HISS+SOC gives SrCd3O4 in Pm-3m, no. 221 (using the SrCa3O4 cell parameters) a computed lowest direct band-gap energy E_dir of 2.435 eV. Experiment gives unstrained KZnF3 (perovskite, Pm-3m) a density of 4.02 g/cm³. r²SCAN gives perovskite KZnF3 in Pm-3m (+3% biaxial strain in the (001) plane) a mass density of 3.882 g/cm³, a mean nearest-neighbour (NN) spacing of 2.204 Å, a minimum distance from Zn to its nearest neighbors of 1.985 Å, a d_max from Zn to its first coordination shell of 2.086 Å and a strain perpendicular to the (001) plane of -1.998 %.